Simulation summary

Within r2SCAN meta-GGA, PmTaO4 in C2/c (remark: 4f moments left out) is found to have a magnetic moment of 0.00 μ_B/atom. CaAlGeH in P3m1 was studied in HSE06 hybrid DFT, where its E_form equals -0.51 eV atom⁻¹.